First-principles data

When NiV2O5 (space group C2/c) is calculated with r2SCAN+U, the compression modulus is 145 GPa.

We ran r²SCAN on Re4Tc5Ge (space group Amm2) and found that its compression modulus is 327 GPa.

When ZrGe (space group Cmcm) is calculated with r²SCAN, the compression modulus is 131 GPa.

When GeBi (space group P-3m1) is calculated with r2SCAN+rVV10, the compression modulus is 36 GPa.